Calculated properties

Within rev-vdW-DF2, C2H5 adsorbed on Ru(0001) precovered with 1.9 (MeCp) per nm² (1.59 nm² cell) is found to have a minimum adsorbate–surface C–Ru distance of 2.18 Å, a minimum adsorbate–surface H–Ru distance of 1.93 Å, a d_max(C-H) within the adsorbate of 1.17 Å and a d(C–C) in the adsorbate of 1.54 Å.